Computed values

Task: estimate the PBEsol result for the AuKBr₃(100) surface [C2/m] (21.5 Å film).
Answer: ionization potential 5.35 eV

Q: What does r²SCAN give for the NbVO₄(010) surface [C2/c] (10.0 Å film) (remark: doubtful: the cell isn't fully relaxed)?
A: The ionization potential is 5.47 eV.

Task: estimate the r²SCAN result for a sheet of Ca2HgI4 [R-3m] (2 layers).
Answer: ionization potential 6.29 eV

Q: What does r²SCAN give for the (11-20) surface of Rb2K2CdP2 [R-3m] (11.6 Å film)?
A: The ionization potential is 2.61 eV.

Task: estimate the HSEsol result for the MoAgLiO₄(100) surface [I4̄] (7.6 Å film).
Answer: ionization potential 8.06 eV

Task: estimate the LDA result for a 2D form of HgB₂C₈N₈ [P3̄m1] (2 layers).
Answer: ionization potential 9.74 eV

Task: estimate the r²SCAN result for the (100) surface of AgTaO3 [P4/mbm] (11.0 Å film).
Answer: ionization potential 6.36 eV

Task: estimate the HISS result for Cl(F) (site 1 of 3) in a sheet of In₃SeF₇ (1 in 21) (remark: doubtful).
Answer: ionization potential 8.77 eV

Q: What does TM give for the strontium carbonate(110) surface [Ama2] (5.4 Å film)?
A: The ionization potential is 5.66 eV.

Q: What does LAK give for the (100) surface of SiSn [Pnnm] (12.0 Å film, hydrogen-capped)?
A: The ionization potential is 5.03 eV.

Q: What does PBEsol give for the (100) surface of RbLiSe [P4/nmm] (6.8 Å film)?
A: The ionization potential is 4.03 eV.

Q: What does r2SCAN+D3(BJ) give for a 2D form of YTeBr [Pmmn] (2 layers)?
A: The ionization potential is 5.76 eV.

Task: estimate the HSE06 result for the Bi₃SbS₆(110) surface [Cmc2₁] (8.5 Å film).
Answer: ionization potential 5.71 eV

Task: estimate the PBEsol result for the ZnHgSeTe(112̄0) surface [P3m1] (8.6 Å film).
Answer: ionization potential 5.32 eV

Task: estimate the r²SCAN result for the Hg₃S₂Se(112̄0) surface [P3m1] (4.2 Å film).
Answer: ionization potential 5.67 eV

Q: What does HSE06 give for the SrCF(010) surface [C2/m] (4.1 Å film)?
A: The ionization potential is 5.74 eV.